First-principles data

When a surface Pt atom (bonded to 9 Pt, and to Ta of the adsorbate; 0.1 Å above the adsorbate-free surface's top heavy atom; one of 2 alike) beside the adsorbed product of the step TaCl5 → TaCl4* + Cl* on clean (111) surface of platinum (coverage 0.94 per nm²) is calculated with r2SCAN+rVV10 (remark: the program warned about the relaxation's electronic state; the product may have lower forms), the length of the shortest platinum–platinum bond is 2.69 angstrom, the Pt-Pt bond length (max) is 2.85 angstrom and the Pt–Ta(ads) bond length is 2.59 angstrom.